Computed values

Formula; System; Functional; Remark; Ni-F separation at the saddle point (bond formed in the reaction) [Å]; Aluminum-fluorine distance in the transition-state geometry, for the bond that breaks [Å]; ν_imag of the transition state (lower bound) [1/cm]
NiAl(110) with 1.1 fluorine atoms per square nanometre on the terrace; etch step *NiF + *F → NiF2(g) (the Ni is an adatom, and takes F from the terrace), 0.92 nm² cell; r2SCAN+rVV10; the saddle may be that of another motion; 2.84; 1.70; 56